{"compound": "ruthenium", "space_group": "P6_3/mmc", "system": "Al_Ru–P_Ru defect pair, supercell, N_sites = 96", "method": "DFT (r2SCAN)", "Al–P distance in the lowest-energy configuration found [angstrom]": 2.90}
{"compound": "fifth transition state in the aqueous cleavage of the Si-O bond of SiF3-OAl(OH)2(H2O) (a cluster model of a silicate of Al) by HF with H3O⁺", "system": "3 further explicit waters, etchant at 1 mol/L, its parts already together, associative path; at this point: Si-O breaks", "method": "ωB97M-V/SMD//B3LYP-D4", "bond order (Wiberg) of the Si–O linkage to the departing fragment": 0.06, "IAO partial charge of the central Si [e]": 2.04, "IAO charge q(O) of the leaving atom [e]": -0.97}
{"compound": "a 5-atom Re cluster on Si(111), with one CH3 on each top Si atom", "system": "lowest form found, unreacted with the surface", "method": "rev-vdW-DF2", "remark": "the same calculation in r2SCAN+rVV10 missed its lab check; rests on an intact structure that is metastable against reacting with the surface", "binding energy per atom relative to isolated adatoms (positive = bound) [eV]": 3.79, "fragmentation energy into adsorbed clusters of 3 and 2 atoms [eV]": 6.41}
{"compound": "Ru(EtCp)2 adsorbed on chlorinated rutile TiO2(110), with 2.6 terminal Cl and 2.6 bridging Cl per nm²", "system": "not dissociated, surface concentration 0.87E14 cm-2", "method": "r2SCAN+rVV10", "remark": "the gap nearly closes, so it's sensitive to the cell and method", "shortest non-bonded adsorbate H to surface Ti distance [angstrom]": 2.71, "largest change in Ru–C bond distance upon adsorption [angstrom]": 0.040}